Task: estimate the r2SCAN+rVV10 result for a C atom (in CO; bonded to O, and to 3 Mo of the surface) of reacted COS (split into CO (on Mo) and S (on Mo)) on Mo(110) (clean surface) (coverage 0.89 × 10¹⁴ cm⁻²) (remark: other products may be lower).
Answer: C-O bond distance 1.24 Å, d_min(C_ads–Mo_surf) 1.99 Å, distance from C to the farthest surface Mo atom bonded to it 2.70 Å and vertical distance above the highest heavy atom of the adsorbate-free surface 1.5 Å